Calculated properties

crystal & system & functional & remark & infrared intensity per cell for polarization perpendicular to the surface [km/mol] \\
\hline
(101)-oriented alpha-cristobalite SiO$_2$ with 4.9 Q3 Si-OH surface sites per nm² & band of the N-H stretch of NH bonded to Hf and N (one mode per cell) at the reacting site after the step O-HfCl3* + Me2NNH2 → O-HfCl2(NHNMe2)* + HCl (earlier: HfCl4 binds at O-H and loses Cl as HCl), 1.6 nm² per periodic cell & r2SCAN+rVV10 & not checked against measurements; the product may have lower forms & 3.2 \\
pristine Ru(0001) slab & band of the symmetric Ru-Mo stretch of Mo bonded to three Cl and four Ru (mixed with the motion of the slab's own bonds; Mo-Cl stretch of Cl bonded to Mo and Ru; one mode per cell) at the reacting site after the step MoCl4* → MoCl3* + Cl* (earlier: MoCl5 dissociates at its bond to Cl), 1.0 nm² per periodic cell & r2SCAN+rVV10 & not checked against measurements; the product may have lower forms & 0.0 \\